Q: What does r2SCAN+U give for ZnNiB2O6 (R-3)?
A: The density is 4.71 g/cm³ and the energy above competing phases is 123 meV/atom.

Task: estimate the r2SCAN+rVV10 result for vacancy-ordered double perovskite cesium hexachlorotitanate.
Answer: density 3.34 g/cm³, energy above competing phases -73 meV/atom and cohesive energy 3.83 eV/atom
When it is measured, the density is 3.28 g/cm³ (298 K).

Task: estimate the r2SCAN+U result for Cu6Tl4O5 (P31c).
Answer: density 8.28 g/cm³ and energy above competing phases 44 meV/atom

Q: What does r²SCAN give for CoNi6Pd (Fm-3m)?
A: The density is 9.52 g/cm³, the energy above competing phases is 43 meV/atom, the cohesive energy is 4.54 eV/atom and the states at Fermi level is 0.92 per eV per atom.